Calculated properties

Q: What does r2SCAN give for ReTi3 in Immm, #71?
A: The bulk modulus is 154 GPa.

Task: estimate the r2SCAN result for InSc2S4 in Fd-3m, #227.
Answer: bulk modulus 58 GPa